Relaxed structures from a DFT study of interstitial O near the interface of amorphous ZrO2 on amorphous Al2O3

They can include metastable forms and reference structures, such as a clean host or a free molecule. Learned potentials proposed many of the starting structures, and made any amorphous part.

A periodic cell (Al52O159Zr40, charge -1, net moment 1 μB), relaxed in r2SCAN:
251
Lattice="11 0 0 0 11 0 0 0 23.5601" pbc="T T T"
Al 7.71 5.662 0.002
O 0.677 4.492 0.107
Al 3.256 7.122 0.076
Zr 0 6.544 0.157
Zr 1.109 9.447 0.403
Zr 4.617 2.282 0.455
O 9.594 3.064 0.498
O 3.709 5.4 0.542
O 7.067 7.213 0.545
O 2.311 0.136 0.571
Zr 8.098 1.765 0.84
Zr 4.493 9.972 1.014
O 10.089 8.279 1.069
Zr 8.013 8.9 1.106
O 1.665 7.508 1.238
O 4.379 7.79 1.364
O 8.599 10.915 1.394
O 7.439 4.919 1.613
O 0.829 1.899 1.66
O 6.3 9.819 1.804
Zr 5.339 5.832 1.89
O 4.321 1.121 2.006
O 5.015 3.707 2.009
Zr 10.941 3.752 2.109
O 10.195 5.832 2.108
O 0.867 9.696 2.433
O 6.936 1.61 2.587
O 3.394 9.912 2.685
Zr 2.168 0.631 2.769
O 1.615 4.272 2.925
Zr 10.592 7.995 3.083
O 8.474 8.916 3.14
Zr 2.868 8.014 3.242
O 6.687 6.644 3.332
Zr 8.291 5.303 3.441
O 3.862 6.26 3.352
Zr 7.391 10.783 3.525
O 9.486 3.546 3.563
Zr 5.222 2.497 3.652
O 1.209 6.939 3.914
O 3.353 1.688 4.14
O 9.102 0.697 4.188
O 6.934 3.864 4.331
O 1.059 0.687 4.448
O 9.384 6.93 4.399
Zr 2.51 5.024 4.475
O 4.375 4.153 4.614
O 6.074 9.573 4.557
Zr 7.406 7.886 4.926
O 10.941 8.919 4.96
O 6.55 1.362 5.109
Zr 8.404 2.454 5.059
O 3.216 8.607 5.099
O 5.388 7.17 5.537
Zr 10.448 10.806 5.524
O 1.804 3.421 5.575
O 7.675 5.842 5.668
O 8.489 9.632 5.659
Zr 5.729 5.05 5.939
Zr 2.367 1.401 5.978
Zr 10.971 7.146 6.096
O 10.192 1.866 6.227
O 1.723 5.977 6.236
Zr 4.755 9.285 6.167
O 4.13 0.338 6.285
O 10.326 5.148 6.259
O 6.658 8.225 6.848
O 1.312 10.849 6.782
O 5.014 3.209 6.939
O 8.125 3.25 6.884
Zr 0.862 4.151 7.232
O 4.066 5.529 7.173
Zr 5.717 1.378 7.37
Zr 8.61 5.189 7.522
O 1.089 8.127 7.518
O 7.75 0.802 7.613
Zr 7.852 9.727 7.596
O 9.922 10.501 7.593
O 9.478 7.255 7.675
O 1.728 2.344 7.868
O 6.567 5.213 7.882
O 5.821 10.304 7.916
Zr 2.799 6.907 7.965
O 3.79 8.702 8.029
Zr 9.471 1.737 8.155
O 10.167 3.768 8.46
Zr 0.729 9.929 8.47
O 1.454 5.468 8.689
Zr 5.022 4.29 8.817
O 4.015 1.01 8.91
O 6.109 2.483 9.104
O 0.045 0.857 9.477
O 8.428 9.278 9.505
O 8.629 5.566 9.57
O 4.134 6.048 9.637
Zr 4.351 10.059 9.557
Zr 2.24 1.766 9.79
O 3.241 3.631 9.77
O 2.201 10.447 9.837
Zr 9.5 7.43 9.915
O 8.91 2.222 10.089
O 0.068 8.744 10.072
O 5.801 8.523 10.219
O 2.301 7.403 10.27
Zr 9.637 4.063 10.621
Zr 2.186 5.288 10.585
O 5.887 0.012 10.667
O 0.867 3.689 10.693
Zr 5.566 1.985 10.988
O 5.642 4.103 10.975
O 10.665 6.077 11.124
Zr 4.524 7.298 11.19
Zr 7.314 9.639 11.191
Zr 10.209 0.848 11.405
O 3.676 1.608 11.455
O 3.671 9.147 11.486
O 8.473 7.852 11.607
Zr 1.563 8.959 11.578
O 1.273 1.414 11.795
O 8.271 0.34 11.923
O 8.282 4.491 12.16
Al 6.55 4.826 12.236
O 6.203 6.569 12.243
O 10.16 2.704 12.263
O 3.244 5.942 12.277
O 10.947 10.114 12.301
Al 0.867 3.147 12.403
O 6.468 2.123 12.847
Al 2.735 1.213 12.921
Al 10.783 6.289 12.89
Al 7.583 7.365 13.133
O 1.142 7.47 13.053
O 0.671 4.774 13.232
O 6.978 9.113 13.175
O 2.107 10.468 13.422
Al 8.126 1.369 13.469
O 2.223 2.897 13.56
O 9.123 6.34 13.716
O 4.243 0.652 13.827
O 9.803 0.742 13.891
Al 2.745 6.62 13.857
O 6.613 4.624 14.018
Al 8.402 4.571 14.125
Al 0.307 10.685 14.06
O 3.576 8.204 14.155
Al 5.629 1.572 14.331
O 8.642 2.84 14.449
Al 3.587 10.028 14.435
O 7.024 0.506 14.679
O 4.381 5.888 14.7
Al 6.861 9.742 14.829
Al 1.521 4.077 14.853
O 6.783 7.314 14.916
O 0.847 1.2 15.091
Al 10.204 2.118 15.101
Al 4.931 7.553 15.204
Al 5.413 4.63 15.293
O 1.937 5.825 15.27
O 5.201 9.514 15.448
O 10.813 9.642 15.406
O 5.226 2.83 15.531
O 10.827 3.822 15.505
O 8.22 9.196 15.824
O 8.416 5.205 15.968
O 3.054 10.784 15.96
Al 8.192 7.323 16.091
Al 2.182 1.325 16.23
O 2.39 3.185 16.179
O 9.965 7.082 16.398
O 9.628 1.226 16.521
Al 9.322 10.426 16.542
Al 10.221 5.178 16.61
Al 0.043 8.455 16.692
O 4.322 7.394 16.865
Al 2.23 6.236 17.008
O 5.842 4.886 17.057
Al 4.347 10.301 17.175
Al 5.483 2.417 17.305
O 1.612 7.91 17.34
O 5.264 0.75 17.445
O 7.229 2.841 17.532
Al 7.629 4.644 17.5
O 0.689 5.491 17.546
O 7.347 7.174 17.681
Al 8.489 1.65 17.761
O 10.333 9.694 17.825
O 8.008 10.97 17.814
O 2.453 1.531 17.94
Al 2.516 3.372 17.971
Al 5.607 7.639 18.016
O 9.554 4.349 18.104
O 3.171 5.177 18.084
O 5.538 9.362 18.219
O 2.968 10.059 18.392
O 4.383 3.162 18.577
Al 4.888 4.98 18.632
Al 2.123 8.648 18.875
Al 6.897 10.225 18.918
O 1.135 3.529 19.137
Al 0.119 5.034 19.22
O 7.587 5.106 19.241
O 9.104 2.043 19.334
Al 2.666 0.49 19.446
O 5.299 6.583 19.362
Al 10.669 10.361 19.439
Al 7.988 6.944 19.459
O 9.721 6.827 19.649
O 0.837 0.613 19.747
O 7.656 8.833 19.72
Al 8.78 3.827 19.773
O 0.665 8.967 19.841
O 1.111 6.225 20.152
O 3.037 7.906 20.155
O 6.679 0.412 20.286
Al 0.969 2.287 20.389
O 5.319 4.428 20.447
O 2.724 1.987 20.468
Al 3.952 3.203 20.575
Al 10.988 7.529 20.597
O 9.43 10.771 20.597
Al 8.239 1.266 20.733
O 10.224 4.233 20.731
O 3.732 10.624 20.758
Al 2.676 6.295 20.997
O 7.81 3.036 21.06
Al 5.691 6.069 21.186
O 7.241 6.939 21.176
O 2.954 4.51 21.337
Al 7.22 8.674 21.428
Al 3.936 8.866 21.384
Al 5.249 0.289 21.456
O 5.043 2.216 21.581
O 5.634 9.352 21.729
Al 6.35 3.451 21.851
O 4.294 6.941 21.932
O 0.404 2.383 22.088
O 0.006 8.037 22.297
Al 9.481 10.606 22.359
O 8.418 0.994 22.498
Al 10.302 3.837 22.535
O 6.344 5.059 22.604
O 1.916 6.335 22.638
O 8.362 9.266 22.624
O 9.366 5.476 22.944
O 3.06 8.915 23.019
Al 2.452 4.537 23.11
O 0.032 10.931 23.09
O 5.098 0.374 23.235
O 2.725 2.764 23.436
Al 1.24 1.506 23.488
O 6.561 2.695 23.502

A periodic cell (Al52O159Zr40, charge -1, net moment 1 μB), relaxed in r2SCAN:
251
Lattice="11 0 0 0 11 0 0 0 23.5601" pbc="T T T"
O 0.699 4.513 0.126
Zr 0.002 6.581 0.121
Al 3.231 7.136 0.157
Zr 4.609 2.198 0.424
O 2.329 0.217 0.504
O 9.626 3.061 0.532
O 7.079 7.244 0.471
Zr 1.167 9.512 0.456
O 3.691 5.413 0.59
Zr 8.133 1.759 0.822
Zr 4.528 9.932 0.981
O 10.069 8.255 1.068
Zr 8.045 8.883 1.102
O 1.567 7.569 1.201
O 8.59 10.905 1.4
O 4.404 7.723 1.459
O 7.43 4.973 1.591
O 0.892 1.954 1.676
O 6.312 9.782 1.809
Zr 5.347 5.777 1.894
O 4.368 0.986 1.991
O 4.982 3.614 1.984
O 10.231 5.839 2.124
Zr 0.031 3.818 2.158
O 3.11 9.749 2.375
O 0.621 9.92 2.381
O 6.985 1.589 2.584
Zr 2.088 0.575 2.768
Zr 10.752 8.061 3.045
O 1.638 4.358 3.099
O 8.516 8.947 3.149
O 6.728 6.731 3.342
Zr 8.333 5.355 3.382
O 4.082 6.123 3.479
Zr 3.238 8.053 3.548
Zr 7.436 10.753 3.496
Zr 5.218 2.341 3.572
O 9.529 3.595 3.566
O 1.473 7.215 3.859
O 3.348 1.533 4.112
O 9.123 0.733 4.153
O 6.976 3.9 4.184
O 9.471 6.956 4.386
O 0.986 0.792 4.464
O 6.015 9.489 4.463
Zr 2.723 4.99 4.616
O 4.45 3.849 4.694
Zr 7.48 7.944 4.888
O 3.166 9.671 4.863
Zr 8.397 2.481 4.982
O 10.923 8.954 4.978
O 6.557 1.371 5.111
Zr 10.447 10.84 5.508
O 3.7 7.775 5.638
O 8.454 9.732 5.623
O 1.876 3.394 5.671
O 7.563 5.963 5.67
Zr 2.396 1.399 5.964
Zr 5.899 4.679 5.96
O 1.592 5.936 6.111
Zr 10.882 7.164 6.108
Zr 4.769 9.523 6.22
O 10.034 1.953 6.269
O 10.215 5.164 6.299
O 4.213 0.556 6.453
O 4.143 5.618 6.649
O 7.7 3.449 6.683
O 6.556 8.324 6.693
O 1.296 10.921 6.801
O 4.934 3.239 7.19
Zr 0.792 4.153 7.218
O 1.133 8.118 7.441
Zr 5.851 1.467 7.504
Zr 8.527 5.234 7.541
Zr 2.952 6.957 7.589
O 9.398 7.333 7.642
Zr 7.852 9.706 7.585
O 9.971 10.432 7.581
O 7.853 0.817 7.71
O 6.49 5.339 7.949
O 1.59 2.343 7.955
O 3.749 8.838 8.043
O 5.865 10.38 7.959
Zr 9.638 1.611 8.26
O 10.038 3.747 8.428
O 1.553 5.53 8.526
Zr 0.819 9.885 8.459
Zr 5.09 4.325 8.967
O 4.136 1.119 9.081
O 6.271 2.554 9.227
O 4.109 6.159 9.446
O 0.045 0.737 9.548
O 8.413 9.284 9.51
O 8.638 5.61 9.569
Zr 4.355 10.105 9.605
O 3.237 3.705 9.742
Zr 2.261 1.827 9.831
O 2.246 10.507 9.838
Zr 9.504 7.474 9.931
O 8.99 2.18 10.128
O 0.092 8.745 10.056
O 5.796 8.549 10.207
O 2.296 7.457 10.399
Zr 2.143 5.382 10.471
Zr 9.619 4.07 10.623
O 0.866 3.726 10.659
O 5.875 0.012 10.773
Zr 5.556 1.975 11.039
O 5.572 4.14 11.041
O 10.686 6.083 11.107
Zr 4.478 7.323 11.132
Zr 7.317 9.646 11.211
Zr 10.205 0.873 11.476
O 3.663 1.721 11.531
O 3.698 9.191 11.506
O 8.495 7.864 11.622
Zr 1.577 8.987 11.619
O 1.275 1.453 11.804
O 8.257 0.351 11.949
O 8.246 4.489 12.131
O 3.26 5.912 12.221
O 6.188 6.606 12.226
O 10.18 2.769 12.282
Al 6.522 4.868 12.264
O 10.934 10.111 12.321
Al 0.888 3.208 12.393
O 6.452 2.125 12.887
Al 10.793 6.304 12.885
Al 2.719 1.247 12.964
Al 7.575 7.37 13.136
O 1.144 7.484 13.068
O 0.685 4.808 13.242
O 6.994 9.119 13.186
O 2.101 10.477 13.423
Al 8.103 1.371 13.497
O 2.202 2.916 13.589
O 9.121 6.328 13.697
Al 2.757 6.589 13.82
O 4.226 0.654 13.854
O 9.816 0.77 13.867
O 6.622 4.646 14.029
Al 8.407 4.574 14.124
O 3.569 8.193 14.138
Al 0.306 10.684 14.074
Al 5.615 1.562 14.367
Al 3.578 10.017 14.437
O 8.634 2.843 14.454
O 7.02 0.498 14.701
O 4.387 5.883 14.676
Al 6.858 9.732 14.844
Al 1.521 4.081 14.871
O 6.783 7.316 14.914
O 0.846 1.19 15.103
Al 10.208 2.127 15.098
Al 4.924 7.549 15.191
Al 5.414 4.636 15.297
O 1.958 5.821 15.269
O 5.191 9.504 15.441
O 10.8 9.639 15.405
O 5.218 2.845 15.533
O 10.823 3.825 15.502
O 8.217 9.187 15.834
O 8.418 5.209 15.965
O 3.032 10.753 15.967
Al 8.195 7.312 16.092
Al 2.18 1.308 16.246
O 2.381 3.172 16.193
O 9.971 7.079 16.388
O 9.613 1.218 16.503
Al 9.32 10.415 16.548
Al 10.221 5.176 16.612
Al 0.05 8.45 16.689
O 4.332 7.389 16.859
Al 2.234 6.229 17.007
O 5.847 4.883 17.059
Al 4.348 10.289 17.171
Al 5.478 2.417 17.301
O 1.621 7.906 17.335
O 5.251 0.751 17.379
O 7.225 2.829 17.526
Al 7.636 4.628 17.496
O 0.691 5.487 17.545
O 7.354 7.163 17.68
Al 8.486 1.64 17.757
O 10.342 9.69 17.822
O 8.015 10.956 17.821
O 2.455 1.519 17.954
Al 2.518 3.364 17.98
Al 5.616 7.632 18.012
O 9.55 4.33 18.092
O 3.178 5.171 18.081
O 5.56 9.359 18.214
O 2.984 10.053 18.399
O 4.383 3.152 18.577
Al 4.892 4.971 18.635
Al 2.138 8.638 18.872
Al 6.933 10.186 18.934
O 1.135 3.527 19.14
Al 0.115 5.036 19.225
O 7.589 5.086 19.236
O 9.11 2.033 19.329
O 5.312 6.575 19.36
Al 10.682 10.354 19.435
Al 2.67 0.48 19.461
Al 8 6.913 19.452
O 9.742 6.779 19.601
O 7.686 8.794 19.731
O 0.841 0.607 19.759
Al 8.784 3.812 19.775
O 0.673 8.954 19.823
O 1.126 6.213 20.158
O 3.046 7.899 20.155
O 6.693 0.398 20.272
Al 0.97 2.288 20.393
O 5.321 4.414 20.442
O 2.724 1.983 20.477
Al 3.951 3.2 20.588
Al 10.988 7.512 20.563
O 9.432 10.754 20.58
Al 8.252 1.254 20.728
O 10.222 4.224 20.735
O 3.737 10.605 20.763
Al 2.689 6.3 21.011
O 7.803 3.018 21.054
Al 5.694 6.052 21.184
O 7.267 6.896 21.179
O 2.963 4.516 21.347
Al 5.266 0.257 21.429
Al 7.245 8.631 21.443
Al 3.961 8.833 21.389
O 5.041 2.198 21.587
O 5.659 9.325 21.688
Al 6.351 3.43 21.862
O 4.311 6.929 21.931
O 0.413 2.404 22.093
O 10.945 8.017 22.246
Al 9.509 10.586 22.341
O 8.459 0.991 22.489
Al 10.306 3.845 22.56
O 6.327 5.038 22.609
O 8.368 9.274 22.623
O 1.937 6.359 22.65
O 9.361 5.455 22.943
O 3.135 8.905 23.05
Al 2.467 4.556 23.118
O 0.048 10.924 23.073
O 5.141 0.323 23.202
O 2.75 2.793 23.429
Al 1.252 1.553 23.484
O 6.559 2.665 23.511
Al 7.705 5.686 23.514

A periodic cell (Al52O159Zr40, charge -1, net moment 1 μB), relaxed in r2SCAN:
251
Lattice="11 0 0 0 11 0 0 0 23.5601" pbc="T T T"
O 0.702 4.497 0.122
Al 3.281 7.123 0.061
Zr 0.024 6.549 0.155
Zr 4.628 2.261 0.423
Zr 1.123 9.456 0.389
O 9.606 3.079 0.509
O 3.73 5.395 0.522
O 7.098 7.233 0.533
O 2.317 0.143 0.556
Zr 8.126 1.766 0.82
Zr 4.51 9.967 1.009
O 10.122 8.277 1.063
Zr 8.058 8.908 1.082
O 1.692 7.529 1.229
O 4.402 7.769 1.366
O 8.632 10.912 1.371
O 7.444 4.962 1.611
O 0.855 1.92 1.656
O 6.329 9.817 1.766
Zr 5.347 5.791 1.871
O 4.341 1.085 1.983
O 5.019 3.666 1.982
Zr 0.004 3.784 2.147
O 10.226 5.845 2.108
O 0.824 9.755 2.409
O 6.959 1.589 2.558
O 3.372 9.877 2.656
Zr 2.126 0.592 2.759
O 1.633 4.3 3.022
Zr 10.657 7.995 3.083
O 8.499 8.908 3.125
Zr 2.964 7.944 3.212
O 3.913 6.159 3.315
Zr 8.29 5.304 3.428
O 6.626 6.646 3.418
Zr 7.405 10.766 3.495
Zr 5.205 2.398 3.591
O 9.504 3.576 3.575
O 1.28 6.994 3.868
O 9.117 0.69 4.139
O 3.336 1.59 4.123
O 6.946 3.865 4.244
O 9.406 6.917 4.4
O 1.02 0.718 4.453
O 6.061 9.506 4.469
O 4.384 3.963 4.619
Zr 2.623 5.021 4.578
Zr 7.478 7.924 4.885
Zr 8.397 2.441 5.017
O 10.925 8.915 4.968
O 6.56 1.332 5.076
O 3.383 8.505 5.077
Zr 10.435 10.809 5.514
O 1.78 3.408 5.615
O 8.477 9.671 5.633
O 7.592 5.91 5.689
Zr 5.797 4.828 5.92
Zr 2.353 1.417 5.971
Zr 10.891 7.156 6.148
O 10.058 1.85 6.241
O 1.626 5.971 6.184
O 4.245 6.13 6.227
Zr 4.763 9.397 6.17
O 4.17 0.378 6.291
O 10.276 5.179 6.37
O 6.54 8.263 6.668
O 7.904 3.369 6.756
O 1.317 10.864 6.774
O 5.037 3.194 6.987
Zr 0.918 4.184 7.324
Zr 5.778 1.374 7.433
Zr 8.53 5.176 7.522
O 1.14 8.11 7.48
O 9.368 7.374 7.65
Zr 7.843 9.66 7.585
O 9.948 10.431 7.58
O 7.793 0.775 7.665
O 3.166 4.662 7.718
Zr 2.882 6.824 7.719
O 1.616 2.3 7.913
O 6.392 5.254 7.923
O 5.844 10.307 7.932
O 3.784 8.706 7.988
Zr 9.559 1.643 8.225
O 10.099 3.707 8.443
Zr 0.764 9.869 8.455
O 1.255 5.704 8.722
O 3.993 1.016 8.88
Zr 4.954 4.229 8.911
O 6.109 2.466 9.169
O 0.015 0.776 9.52
O 8.628 5.578 9.543
O 4.084 6.118 9.531
O 8.41 9.291 9.514
Zr 4.336 10.044 9.547
Zr 2.24 1.745 9.797
O 2.205 10.438 9.838
O 3.135 3.648 9.934
Zr 9.499 7.45 9.923
O 8.9 2.185 10.114
O 0.069 8.742 10.07
O 5.781 8.515 10.206
O 2.3 7.466 10.444
O 5.885 0.006 10.633
Zr 9.598 4.051 10.615
Zr 2.053 5.386 10.566
O 0.752 3.744 10.678
O 5.579 4.082 11.017
Zr 5.601 1.947 11.068
O 10.642 6.103 11.149
Zr 4.459 7.307 11.166
Zr 7.286 9.628 11.19
Zr 10.176 0.849 11.45
O 3.705 1.554 11.459
O 3.707 9.204 11.504
O 8.451 7.848 11.602
Zr 1.581 9.003 11.612
O 1.278 1.446 11.772
O 8.229 0.343 11.953
O 8.236 4.484 12.152
O 6.165 6.576 12.238
O 10.145 2.71 12.29
Al 6.503 4.839 12.252
O 3.228 5.916 12.267
O 10.926 10.124 12.324
Al 0.853 3.176 12.384
Al 2.731 1.232 12.922
O 6.462 2.123 12.913
Al 10.766 6.31 12.913
Al 7.551 7.361 13.126
O 1.123 7.486 13.091
O 0.661 4.792 13.234
O 6.964 9.112 13.177
O 2.1 10.483 13.419
Al 8.109 1.36 13.511
O 2.208 2.908 13.549
O 9.094 6.34 13.717
Al 2.724 6.615 13.84
O 4.229 0.665 13.852
O 9.793 0.744 13.903
O 6.596 4.631 14.031
Al 8.382 4.568 14.122
O 3.561 8.203 14.148
Al 0.3 10.69 14.074
Al 5.618 1.558 14.389
Al 3.577 10.028 14.434
O 8.629 2.842 14.47
O 7.016 0.489 14.716
O 4.368 5.885 14.704
Al 1.518 4.081 14.847
Al 6.853 9.719 14.84
O 6.766 7.323 14.919
O 0.845 1.204 15.089
Al 10.204 2.127 15.104
Al 4.912 7.548 15.2
Al 5.398 4.633 15.307
O 1.933 5.824 15.27
O 5.185 9.511 15.45
O 10.808 9.645 15.412
O 10.826 3.826 15.505
O 5.216 2.837 15.559
O 8.221 9.185 15.828
O 8.411 5.21 15.969
O 3.038 10.774 15.963
Al 8.193 7.309 16.081
Al 2.18 1.325 16.229
O 2.386 3.185 16.175
O 9.969 7.078 16.39
O 9.634 1.226 16.521
Al 9.319 10.423 16.54
Al 10.224 5.18 16.609
Al 0.043 8.452 16.691
O 4.314 7.393 16.868
Al 2.235 6.238 17.004
O 5.842 4.892 17.066
Al 4.344 10.295 17.169
Al 5.484 2.416 17.323
O 1.612 7.911 17.338
O 5.259 0.748 17.431
O 7.228 2.844 17.542
Al 7.628 4.65 17.503
O 0.693 5.492 17.546
O 7.351 7.167 17.676
Al 8.494 1.654 17.757
O 10.33 9.69 17.824
O 8.007 10.974 17.807
O 2.457 1.535 17.939
Al 2.512 3.376 17.967
Al 5.611 7.635 18.008
O 9.556 4.353 18.102
O 3.174 5.175 18.081
O 5.544 9.359 18.211
O 2.972 10.061 18.391
O 4.383 3.163 18.589
Al 4.888 4.982 18.637
Al 2.128 8.647 18.87
Al 6.904 10.22 18.909
O 1.135 3.532 19.137
Al 0.121 5.04 19.221
O 7.595 5.11 19.244
O 9.118 2.047 19.327
Al 2.67 0.493 19.444
O 5.303 6.585 19.362
Al 10.677 10.363 19.429
Al 8 6.944 19.451
O 9.734 6.826 19.644
O 0.842 0.616 19.744
O 7.67 8.83 19.707
Al 8.789 3.829 19.771
O 0.673 8.97 19.836
O 1.119 6.228 20.151
O 3.045 7.908 20.151
O 6.686 0.414 20.271
Al 0.973 2.29 20.388
O 5.328 4.43 20.45
O 2.727 1.987 20.469
Al 3.959 3.202 20.57
Al 10.999 7.533 20.593
O 9.434 10.773 20.58
Al 8.246 1.268 20.718
O 10.227 4.237 20.736
O 3.741 10.625 20.75
O 7.81 3.034 21.046
Al 2.686 6.297 20.989
Al 5.705 6.072 21.18
O 7.257 6.94 21.172
O 2.962 4.513 21.325
Al 5.261 0.284 21.439
Al 7.238 8.675 21.416
Al 3.951 8.868 21.373
O 5.05 2.216 21.58
O 5.651 9.351 21.702
Al 6.359 3.457 21.846
O 4.309 6.943 21.926
O 0.415 2.395 22.089
O 0.03 8.044 22.292
Al 9.499 10.614 22.34
O 8.435 1 22.482
Al 10.316 3.842 22.548
O 6.361 5.065 22.603
O 1.934 6.337 22.634
O 8.389 9.268 22.601
O 9.388 5.487 22.945
O 3.093 8.918 23.016
Al 2.467 4.537 23.099
O 0.048 10.939 23.07
O 5.111 0.359 23.216
O 2.74 2.766 23.42
Al 1.252 1.517 23.482
O 6.576 2.696 23.494
Al 7.73 5.686 23.543
